Simulation summary

Task: estimate the r2SCAN+rVV10 result for As2BaGeMg4 (space group R-3m, rhombohedral).
Answer: formation energy from the elements -0.85 eV atom⁻¹

Task: estimate the r2SCAN result for CrKP2S7 (space group C2, monoclinic).
Answer: formation energy from the elements -0.72 eV atom⁻¹

Q: What does HSE06 give for CsInSn2Br6 (space group Pmn21)?
A: The calculated Eg (direct) is 2.55 eV.

Task: estimate the r2SCAN+rVV10 result for beryllium antimonide (space group P42/nmc, tetragonal).
Answer: formation energy from the elements 0.24 eV atom⁻¹

Task: estimate the DD-r2SCANH with spin-orbit coupling result for elpasolite Cs2F6NaSc.
Answer: DD-r2SCANH minimum direct gap minus fundamental gap 0.00 eV

Q: What does r2SCAN give for Gd2NiSi3 (space group C2221, orthorhombic)?
A: The compression modulus is 110 GPa.

Q: What does r2SCAN+rVV10 give for CoSO3·H2O (space group P21/c)?
A: The V/N is 10.0 Å³ per atom.

Task: estimate the r2SCAN result for Cl3Li2 (space group C2/m, monoclinic).
Answer: magnetic moment per atom 0.00 μB/atom